Computed values

Compound & Space group & Case & Theory & Remark & Result \\
\hline
o-hafnia & Pca2$_1$, #29 & Sr-Ti pair (Sr$_{Hf}$–Ti$_{Hf}$), minimum-energy configuration at every charge state & DD-r²SCAN & the pair may not be bound; the supercell may bias an open shell's anisotropy; not checked against measurements & lowest principal value of the elastic dipole tensor for q = -4, E$_F$ = E$_{VBM}$ (positive = expansive) 19.2 eV; intermediate principal value of the force dipole tensor (elastic dipole, positive for dilation of the crystal) in the -4 charge state, E$_F$ at the valence band top 31.3 eV; largest elastic dipole eigenvalue at charge -4, Fermi energy at the valence-band maximum (positive if the lattice expands) 37.9 eV \\
rebonded SB steps on clean Si(001)-(2×1) & - & reaction SnH4(g) → SnH3* + H* (dissociative adsorption) at the two atoms of the upper terrace's last dimer (bare Si and bare Si), 4.73 nm² surface cell & r²SCAN+rVV10 & this method missed its lab check on barriers; no saddle was found; the steps were kept buckled, though a level form with spins is lower in some methods & energy barrier measured from the start of the path 0.00 eV \\
NiCp(NO) adsorbed on Al/Ni-terminated NiAl(110) precovered with 22.4 Ni per nm² & - & surface cell area 0.94 nm² & r²SCAN+rVV10//rev-vdW-DF2 & the same calculation in rev-vdW-DF2 missed its lab check on clean surfaces; the surface itself rearranges; may include the slab's own magnetism; the layer rearranges into a higher form than its reference, and a lower one may exist; an adsorbed state may be short-lived & adsorption energy (negative values indicate binding) -3.54 eV \\
3C-SiC & F-43m & B on C's site next to B on C's site, 3C polytype, charge -1, spin 1/2, about C2v symmetry & r²SCAN on HSE06 geometries & - & net spin magnetization summed over all B sites 0.47 electrons; net spin magnetization summed over all C sites 0.28 electrons; net spin magnetization summed over all Si sites 0.25 electrons \\
a-Y$_2$O$_3$ & - & one N2 molecule, site of lowest insertion energy in one supercell, nearest atom of the unperturbed glass 1.41 Å from its center, tightest contact N–O 2.51 Å & rev-vdW-DF2 on r²SCAN+rVV10 geometries & not checked against measurements; a learned potential made the glass; bonds of the glass change; counted from a lower form of the glass & E$_{sol}$ (vs. free gas, < 0 if bound) 0.33 eV \\
GaN(0001) with its top Ga layer fully capped by OH and H$_2$O in a 3:1 ratio & - & C atom (in C5H16NSi, which has no bond to the surface; bonded to 3 H and Si; C-Si 1.87 Å) of reacted SiMe3(NMe2) (turned into C5H16NSi (with H from the slab, with no bond to the surface)), surface coverage 0.95 nm⁻² & PBEsol ΔSCF on r²SCAN+rVV10 geometries & its lab check passed, but had no case like this; the slab has an unscreened polarization field; the surface is metastable, as it has a lower form; the slab's own field lowers the top's lines by roughly 0.2 eV against the substrate's; other products may be lower & C 1s BE (vs. E$_{vac}$ of the adsorbate-free surface, one-point calibration to experiment) 290.71 eV \\
beta-Si3N4 & P63/m & interstitial Ag, charge 0, spin 1/2, about C3h symmetry, nucleus: N with 3 Si at 1.73 to 1.74 Å, 5.42 Å from the atom with the most spin, mean of 6 alike & HSE06 & - & ¹⁴N isotropic hyperfine coupling constant 1.64 MHz; ¹⁴N dipolar HFCC A$_{dip}$ (A∥ = A$_{iso}$ + 2A_dip) 0.10 MHz; ¹⁴N nuclear quadrupole coupling constant -2.38 MHz; asymmetry parameter of the electric-field-gradient (EFG) tensor 0.09; spin density integrated over the atom's Voronoi cell 0.003 electrons; integrated p spin density inside the atomic PAW sphere 0.001 electrons \\
MgO & Fm-3m & Na on Mg's site next to a vacancy of O, charge 0, spin 1/2, about C4v symmetry, nucleus: Mg with 5 O at 2.02 to 2.10 Å, 3.13 Å from the atom with the most spin, mean of 4 alike & PBEsol on HSE06 geometries & - & ²⁵Mg nuclear quadrupole coupling constant 5.97 MHz; spin density integrated over the atom's Voronoi cell 0.119 electrons \\
a-InGaZnO (In:Ga:Zn = 2:1:3) & - & O atom (bonded to 1 In, 1 Ga and 1 Zn at 1.82 to 2.10 Å), non-defective cell, melt-quench realization 7 & r²SCAN with semicore states & such values missed their lab check; a learned potential made the glass & NQCC C_Q for ¹⁷O 4.97 MHz \\
molybdenum disilicide & I4/mmm, #139 & Fe in an interstitial position (Fe$_{i}$) & r²SCAN & not checked against measurements; may not be converged with the cell's size & solution energy of Fe relative to bulk Fe 3.74 eV \\
a-GeSe & - & reaction Ge-Ge + H2S → Ge-SH + H-Ge of one molecule with one Ge-Ge bond, at one 2.6 Å bond picked for a low transition state, with the attacked Ge bonded to 2 Se and 1 Ge, and the leaving Ge to 2 Se and 2 Ge at angles of 103°, 110° and 127° to the bond, with the molecule beside it, before it reacts & r²SCAN+rVV10 & a learned potential made the glass & Bader charge on Ge at the site of attack 0.67 e; net atomic charge of the leaving Ge from Bader analysis 0.53 e; partial charge (Bader) on the molecule's S 0.00 e; Bader effective charge of the H atom that undergoes transfer -0.02 e \\
F on O's site in amorphous InGaZnO4 (cooled at 270 K/ps) & - & - & HSE06 (relaxed in HSE06) & a learned potential made the glass; not checked against measurements; the sites that gave a value needn't be typical & width (standard deviation) of the distribution over sites of V_O filling energies (from half a molecule of F$_2$, charge going from +2 to +1, E$_F$ = E$_{CBM}$) 0.63 eV \\